Simulation summary

formula, space group, system, theory, isotropic ¹¹B hyperfine coupling constant [MHz], dipolar hyperfine coupling T of ¹¹B (A∥ = a_iso + 2T) [MHz], CQ(¹¹B) [MHz], atomic spin population (Voronoi partitioning) [electrons]
BN, #216, "Ti at the B position, charge 0, spin 1/2, about D2d symmetry, nucleus: B with 4 N at 1.55 to 1.57 Å, 4.44 Å from the atom with the most spin, mean of 8 alike", DD-PBE0 on HSE06 geometries, 0.34, 0.28, -0.11, 0.000